Computed values

crystal	symmetry	system	method	result
BaHfS3	P3m1	(11-20) surface, 8.9 Å film	PBEsol	average nearest-neighbor distance 2.539 Å; z_max − z_min of the slab's atomic positions 8.105 Å; shortest interatomic distance 2.352 Å
As2SeS2	-	two-dimensional crystal	PBE	average nearest-neighbor distance 2.317 Å; height difference Δz between the highest and lowest atoms 2.980 Å; cell length b 12.33 Å; average nearest-neighbor distance around S (CN = 2) 2.299 Å; average nearest-neighbor distance around Se (CN = 2) 2.436 Å
CuSe2 (copper diselenide)	Pnnm	(100) surface, 5.0 Å film	PBEsol	average nearest-neighbor distance 2.361 Å; z_max − z_min of the slab's atomic positions 4.493 Å; shortest interatomic distance 2.353 Å
TiSi (titanium monosilicide)	Cmmm	(010) surface, 4.1 Å film	PBEsol	average nearest-neighbor distance 2.595 Å; z_max − z_min of the slab's atomic positions 2.077 Å; shortest interatomic distance 2.571 Å
(100) CePd2Ga2 surface	P4/nmm	8.4 Å film	PBEsol	average nearest-neighbor distance 2.598 Å; z_max − z_min of the slab's atomic positions 6.647 Å; shortest interatomic distance 2.437 Å
(001) pyrite-type platinum diantimonide surface	Pa-3	13.1 Å film	PBE	average nearest-neighbor distance 2.661 Å; z_max − z_min of the slab's atomic positions 11.22 Å; shortest interatomic distance 2.644 Å
(100) ThGeTe surface	I4/mmm	4.2 Å film	r2SCAN	average nearest-neighbor distance 2.924 Å; z_max − z_min of the slab's atomic positions 3.831 Å; shortest interatomic distance 2.726 Å
BaCO3 (barium carbonate)	R3m	(11-20) surface, 5.4 Å film	PBE	average nearest-neighbor distance 1.583 Å; z_max − z_min of the slab's atomic positions 4.003 Å; shortest interatomic distance 1.293 Å
Co2NiSi6	Immm	(100) surface, 7.5 Å film	PBEsol	average nearest-neighbor distance 2.299 Å; z_max − z_min of the slab's atomic positions 5.794 Å; shortest interatomic distance 2.272 Å
(11-20) GaAlPAs surface	P3m1	5.9 Å film	r2SCAN	average nearest-neighbor distance 2.364 Å; z_max − z_min of the slab's atomic positions 4.453 Å; shortest interatomic distance 2.294 Å
(110) AuGaAl surface	F-43m	4.3 Å film	PBE	average nearest-neighbor distance 2.651 Å; z_max − z_min of the slab's atomic positions 2.483 Å; shortest interatomic distance 2.615 Å
(10-10) CoFe surface	R-3m	5.0 Å film	PBEsol	average nearest-neighbor distance 2.389 Å; z_max − z_min of the slab's atomic positions 4.191 Å; shortest interatomic distance 2.360 Å
zinc-blende GaP	F-43m	(110) surface, 7.7 Å film	PBEsol	average nearest-neighbor distance 2.329 Å; z_max − z_min of the slab's atomic positions 6.212 Å; shortest interatomic distance 2.317 Å
In5GaSe4S2	Cm	two-dimensional crystal, 1 layer	PBE+D3(BJ)	average nearest-neighbor distance 2.551 Å; height difference Δz between the highest and lowest atoms 5.507 Å; unit-cell edge length a 3.932 Å; cell length b 20.39 Å
NiSi2	P-3m1	(11-20) surface, 5.7 Å film	PBEsol	average nearest-neighbor distance 2.245 Å; z_max − z_min of the slab's atomic positions 3.954 Å; shortest interatomic distance 2.205 Å
(110) double perovskite Ba2CaMoO6 surface	-	5.9 Å film	r2SCAN	average nearest-neighbor distance 2.098 Å; z_max − z_min of the slab's atomic positions 5.122 Å; shortest interatomic distance 1.781 Å
Sn2S3Se	Pm	two-dimensional crystal, 1 layer	PBE+D3(BJ)	average nearest-neighbor distance 2.606 Å; height difference Δz between the highest and lowest atoms 3.118 Å; unit-cell edge length a 3.705 Å; cell length b 6.408 Å
(11-20) layered alpha-lithium aluminate surface	-	5.6 Å film	PBEsol	average nearest-neighbor distance 1.844 Å; z_max − z_min of the slab's atomic positions 4.251 Å; shortest interatomic distance 1.766 Å
HfTiO4	I41/amd	(110) surface, 7.1 Å film	PBEsol	average nearest-neighbor distance 1.866 Å; z_max − z_min of the slab's atomic positions 6.731 Å; shortest interatomic distance 1.802 Å
(010) Sc2InAlN4 surface	C2/m	4.8 Å film	PBE	average nearest-neighbor distance 2.033 Å; z_max − z_min of the slab's atomic positions 3.195 Å; shortest interatomic distance 1.875 Å
(010) PtNiSi2 surface	Pmc21	11.7 Å film	PBE	average nearest-neighbor distance 2.334 Å; z_max − z_min of the slab's atomic positions 10.41 Å; shortest interatomic distance 2.284 Å
1T-HfS2	P-3m1	sheet, 1 layer	r2SCAN+D3(BJ)	average nearest-neighbor distance 2.537 Å; height difference Δz between the highest and lowest atoms 2.866 Å; unit-cell edge length a 3.627 Å
WMoS2Te2	Pm	two-dimensional crystal, 1 layer	PBE+D3(BJ)	average nearest-neighbor distance 2.529 Å; height difference Δz between the highest and lowest atoms 3.473 Å; unit-cell edge length a 3.186 Å; cell length b 6.220 Å
Ge2N2O	Cmc21	(110) surface, 14.8 Å film	r2SCAN	average nearest-neighbor distance 1.777 Å; z_max − z_min of the slab's atomic positions 13.15 Å; shortest interatomic distance 1.721 Å